crystal	symmetry	case	expt.	functional	result
KAsS2	P-3m1	-	-	PET-OMAD-S+D3(BJ) (machine-learned potential)	Hill-averaged shear modulus G_H 29.74 GPa; aggregate Young's modulus Y (VRH) 74.99 GPa; single-crystal elastic constant C11 87.66 GPa; single-crystal elastic constant C12 34.37 GPa; single-crystal elastic constant C13 31.23 GPa; single-crystal elastic constant C33 101.4 GPa
SrMg2PAs	P3m1	-	-	PET-MAD-S 1.6 (machine-learned potential)	Hill-averaged shear modulus G_H 41.66 GPa; aggregate Young's modulus Y (VRH) 97.96 GPa; single-crystal elastic constant C11 107.9 GPa; single-crystal elastic constant C12 25.42 GPa; single-crystal elastic constant C13 23.44 GPa; single-crystal elastic constant C33 93.65 GPa
Hf2Zr3Zn intermetallic	P4/mmm	-	-	PET-OMat-S (machine-learned potential)	Hill-averaged shear modulus G_H 39.23 GPa; aggregate Young's modulus Y (VRH) 102.8 GPa; single-crystal elastic constant C11 144.0 GPa; single-crystal elastic constant C12 54.35 GPa; single-crystal elastic constant C13 74.43 GPa; single-crystal elastic constant C33 117.7 GPa
LaAgAl6	P4/mmm	-	-	PET-OMat-S (machine-learned potential)	Hill-averaged shear modulus G_H 24.36 GPa; aggregate Young's modulus Y (VRH) 65.41 GPa; single-crystal elastic constant C11 101.5 GPa; single-crystal elastic constant C12 33.37 GPa; single-crystal elastic constant C13 68.41 GPa; single-crystal elastic constant C33 98.53 GPa
MgHg2Se2Te	Cmc21	-	-	DFT-PBEsol	Hill-averaged shear modulus G_H 13.17 GPa; aggregate Young's modulus Y (VRH) 36.02 GPa; Poisson's ratio (Voigt–Reuss–Hill average) 0.367; isotropic aggregate V_P 3.080 km s⁻¹; polycrystalline transverse sound velocity 1.410 km s⁻¹; θ_D from elastic constants 152.8 K
SrCaNI	P-3m1	-	-	AM05	Hill-averaged shear modulus G_H 30.28 GPa; aggregate Young's modulus Y (VRH) 75.09 GPa; single-crystal elastic constant C11 95.51 GPa; single-crystal elastic constant C12 32.19 GPa; single-crystal elastic constant C13 21.85 GPa
wurtzite MgS	P63mc	started as wurtzite	-	PET-OMAD-S (machine-learned potential)	Hill-averaged shear modulus G_H 15.41 GPa; aggregate Young's modulus Y (VRH) 42.33 GPa; E − E(P42/mnm) -29.14 meV atom⁻¹; Poisson's ratio (Voigt–Reuss–Hill average) 0.373; isotropic aggregate V_P 6.058 km s⁻¹; polycrystalline transverse sound velocity 2.724 km s⁻¹
K2SeCl4	I4/mmm	-	-	DFT-PBEsol	Hill-averaged shear modulus G_H 7.20 GPa; aggregate Young's modulus Y (VRH) 18.17 GPa; single-crystal elastic constant C11 28.04 GPa; single-crystal elastic constant C12 6.47 GPa; single-crystal elastic constant C13 6.03 GPa
copper gallium oxide	C2/m	-	-	DFT (r2SCAN)	Hill-averaged shear modulus G_H 65.92 GPa; aggregate Young's modulus Y (VRH) 175.6 GPa; Poisson's ratio (Voigt–Reuss–Hill average) 0.332; isotropic aggregate V_P 6.478 km s⁻¹; polycrystalline transverse sound velocity 3.247 km s⁻¹; θ_D from elastic constants 487.9 K
CdHg6Se5Te2	R3m	-	-	DFT-PBEsol	Hill-averaged shear modulus G_H 14.09 GPa; aggregate Young's modulus Y (VRH) 38.49 GPa; single-crystal elastic constant C11 71.68 GPa; single-crystal elastic constant C12 38.37 GPa; single-crystal elastic constant C13 33.58 GPa; single-crystal elastic constant C33 77.04 GPa
Pb2Sn2SeSTe2	P2/m	-	-	DFT-PBEsol	Hill-averaged shear modulus G_H 29.03 GPa; aggregate Young's modulus Y (VRH) 73.27 GPa; maximum zone-centre vibrational frequency of the computational cell 176.1 cm⁻¹; Poisson's ratio (Voigt–Reuss–Hill average) 0.262; isotropic aggregate V_P 3.514 km s⁻¹; polycrystalline transverse sound velocity 1.996 km s⁻¹
MgHgTe2	C2/m	-	-	PET-MAD-S 1.6 (machine-learned potential)	Hill-averaged shear modulus G_H 10.69 GPa; aggregate Young's modulus Y (VRH) 27.10 GPa; Poisson's ratio (Voigt–Reuss–Hill average) 0.268; isotropic aggregate V_P 2.296 km s⁻¹; polycrystalline transverse sound velocity 1.294 km s⁻¹; θ_D from elastic constants 136.1 K
In2PbBr2I2	C2/m	-	-	SevenNet-l3i5 (machine-learned potential)	Hill-averaged shear modulus G_H 3.64 GPa; aggregate Young's modulus Y (VRH) 9.74 GPa; Poisson's ratio (Voigt–Reuss–Hill average) 0.338; isotropic aggregate V_P 1.751 km s⁻¹; polycrystalline transverse sound velocity 0.866 km s⁻¹; θ_D from elastic constants 83.54 K
Rb5NaSOTe	P4mm	-	-	DFT-PBEsol	Hill-averaged shear modulus G_H 2.78 GPa; aggregate Young's modulus Y (VRH) 7.84 GPa; maximum zone-centre vibrational frequency of the computational cell 413.4 cm⁻¹; mixing energy relative to Rb5NaO2Te and Rb5NaS2Te in the P4/mmm structure 4.713 meV atom⁻¹; Poisson's ratio (Voigt–Reuss–Hill average) 0.408
Sc2ZrZn intermetallic	P4mm	-	-	MACE-MPA-0 (machine-learned potential)	Hill-averaged shear modulus G_H 29.09 GPa; aggregate Young's modulus Y (VRH) 74.13 GPa; single-crystal elastic constant C11 94.77 GPa; single-crystal elastic constant C12 21.73 GPa; single-crystal elastic constant C13 48.40 GPa; single-crystal elastic constant C33 66.17 GPa
aluminum niobate	P2/c	-	-	PET-MAD-S 1.6 (machine-learned potential)	Hill-averaged shear modulus G_H 90.30 GPa; aggregate Young's modulus Y (VRH) 237.3 GPa; Poisson's ratio (Voigt–Reuss–Hill average) 0.314; isotropic aggregate V_P 8.103 km s⁻¹; polycrystalline transverse sound velocity 4.220 km s⁻¹; θ_D from elastic constants 651.8 K
Li3NbV2Co3Al3	Imm2	-	-	DFT-PBEsol	Hill-averaged shear modulus G_H 97.02 GPa; aggregate Young's modulus Y (VRH) 239.9 GPa; maximum zone-centre vibrational frequency of the computational cell 550.4 cm⁻¹; mixing energy relative to LiNbCoAl and LiVCoAl in the F-43m structure 9.394 meV atom⁻¹; Poisson's ratio (Voigt–Reuss–Hill average) 0.236; isotropic aggregate V_P 7.185 km s⁻¹
strontium calcium gold phosphide (Sr3CaAu4P4)	C2/m	-	-	PET-OMat-S (machine-learned potential)	Hill-averaged shear modulus G_H 33.54 GPa; aggregate Young's modulus Y (VRH) 85.88 GPa; maximum zone-centre vibrational frequency of the computational cell 295.4 cm⁻¹; mixing energy relative to SrAuP and CaAuP in the P63/mmc structure 4.918 meV atom⁻¹; Poisson's ratio (Voigt–Reuss–Hill average) 0.280; isotropic aggregate V_P 3.880 km s⁻¹
LuNbS4	P2/c	-	-	PET-MAD-S 1.6 (machine-learned potential)	Hill-averaged shear modulus G_H 32.76 GPa; aggregate Young's modulus Y (VRH) 86.63 GPa; Poisson's ratio (Voigt–Reuss–Hill average) 0.322; isotropic aggregate V_P 4.905 km s⁻¹; polycrystalline transverse sound velocity 2.513 km s⁻¹; θ_D from elastic constants 303.1 K
Rb3LuBr4Cl2	P-1	-	-	DFT-PBEsol	Hill-averaged shear modulus G_H 5.37 GPa; aggregate Young's modulus Y (VRH) 14.19 GPa; maximum zone-centre vibrational frequency of the computational cell 247.7 cm⁻¹; mixing energy relative to Rb3LuCl6 and Rb3LuBr6 in the R-3 structure -6.595 meV atom⁻¹; Poisson's ratio (Voigt–Reuss–Hill average) 0.322; isotropic aggregate V_P 2.345 km s⁻¹
galena (lead sulfide)	-	-	shear modulus = 31.9 GPa (galena, 298 K, isotropic average), Young's modulus = 84 GPa (cubic, polycrystal, 293 K, isotropic average from single-crystal data), C11 = 126 GPa (cubic, single crystal, 298 K), C12 = 29.8 GPa (cubic), C44 = 25 GPa (single crystal), Poisson's ratio = 0.267 (treated as isotropic solid)	DFT-PBEsol	Hill-averaged shear modulus G_H 32.93 GPa; aggregate Young's modulus Y (VRH) 83.54 GPa; single-crystal elastic constant C11 148.6 GPa; single-crystal elastic constant C12 15.86 GPa; single-crystal elastic constant C44 19.75 GPa; Poisson's ratio (Voigt–Reuss–Hill average) 0.268
Ba2LuPO6	Fm-3m	-	-	PET-OMat-S (machine-learned potential)	Hill-averaged shear modulus G_H 96.73 GPa; aggregate Young's modulus Y (VRH) 240.3 GPa; single-crystal elastic constant C11 259.1 GPa; single-crystal elastic constant C12 103.2 GPa; single-crystal elastic constant C44 111.8 GPa; Poisson's ratio (Voigt–Reuss–Hill average) 0.242
gold silver tin antimonide (Au2Ag2SnSb)	R3m	-	-	PET-OMAD-S (machine-learned potential)	Hill-averaged shear modulus G_H 6.96 GPa; aggregate Young's modulus Y (VRH) 20.31 GPa; single-crystal elastic constant C11 83.18 GPa; single-crystal elastic constant C12 77.76 GPa; single-crystal elastic constant C13 74.69 GPa; single-crystal elastic constant C33 136.4 GPa
CaBiO2I	Cmcm	-	-	MACE-MPA-0 (machine-learned potential)	Hill-averaged shear modulus G_H 16.26 GPa; aggregate Young's modulus Y (VRH) 43.43 GPa; Poisson's ratio (Voigt–Reuss–Hill average) 0.335; isotropic aggregate V_P 3.276 km s⁻¹; polycrystalline transverse sound velocity 1.631 km s⁻¹; θ_D from elastic constants 194.0 K
gallium bismuth sulfide (GaBiS3)	P21/m	-	-	PBE0	Hill-averaged shear modulus G_H 19.02 GPa; aggregate Young's modulus Y (VRH) 48.27 GPa; maximum zone-centre vibrational frequency of the computational cell 349.8 cm⁻¹; Poisson's ratio (Voigt–Reuss–Hill average) 0.269; isotropic aggregate V_P 3.430 km s⁻¹; polycrystalline transverse sound velocity 1.929 km s⁻¹
magnesium gold nitride (Mg2AuN)	R3m	-	-	PET-MAD-S 1.6 (machine-learned potential)	Hill-averaged shear modulus G_H 45.68 GPa; aggregate Young's modulus Y (VRH) 117.0 GPa; single-crystal elastic constant C11 178.4 GPa; single-crystal elastic constant C12 54.89 GPa; single-crystal elastic constant C13 54.97 GPa; single-crystal elastic constant C33 124.2 GPa
iridium zinc silicide (Ir2ZnSi)	P4/mmm	-	-	SevenNet-0 (machine-learned potential)	Hill-averaged shear modulus G_H 47.52 GPa; aggregate Young's modulus Y (VRH) 135.1 GPa; single-crystal elastic constant C11 336.9 GPa; single-crystal elastic constant C12 226.2 GPa; single-crystal elastic constant C13 273.4 GPa; single-crystal elastic constant C33 393.7 GPa
ScInZn2Rh2O8	C2/m	-	-	MACE-MPA-0 (machine-learned potential)	Hill-averaged shear modulus G_H 48.51 GPa; aggregate Young's modulus Y (VRH) 131.4 GPa; maximum zone-centre vibrational frequency of the computational cell 569.2 cm⁻¹; mixing energy relative to ScZnRhO4 and InZnRhO4 in the Imma structure 5.732 meV atom⁻¹; Poisson's ratio (Voigt–Reuss–Hill average) 0.354; isotropic aggregate V_P 5.918 km s⁻¹
In3Ga3Sb4As2	P3m1	-	-	DFT-PBEsol	Hill-averaged shear modulus G_H 26.01 GPa; aggregate Young's modulus Y (VRH) 66.42 GPa; single-crystal elastic constant C11 85.69 GPa; single-crystal elastic constant C12 33.41 GPa; single-crystal elastic constant C13 25.54 GPa; single-crystal elastic constant C33 106.4 GPa
InSbO3	R3m	-	-	MACE-MPA-0 (machine-learned potential)	Hill-averaged shear modulus G_H 15.26 GPa; aggregate Young's modulus Y (VRH) 42.40 GPa; single-crystal elastic constant C11 133.5 GPa; single-crystal elastic constant C12 83.25 GPa; single-crystal elastic constant C13 26.84 GPa; single-crystal elastic constant C33 78.05 GPa
Ba2TiSnSe6	Fm-3m	-	-	MACE-MPA-0 (machine-learned potential)	Hill-averaged shear modulus G_H 14.50 GPa; aggregate Young's modulus Y (VRH) 38.84 GPa; single-crystal elastic constant C11 65.60 GPa; single-crystal elastic constant C12 27.56 GPa; single-crystal elastic constant C44 12.08 GPa; Poisson's ratio (Voigt–Reuss–Hill average) 0.339
Pb3Ge2HgTe6	C2/m	-	-	DFT-PBEsol	Hill-averaged shear modulus G_H 21.91 GPa; aggregate Young's modulus Y (VRH) 57.23 GPa; Poisson's ratio (Voigt–Reuss–Hill average) 0.306; isotropic aggregate V_P 3.111 km s⁻¹; polycrystalline transverse sound velocity 1.646 km s⁻¹; θ_D from elastic constants 177.0 K